Calculations on Cu1 Li1 O6 Os2 in R32 with PBE yield a volume of 10.4 Å3/atom.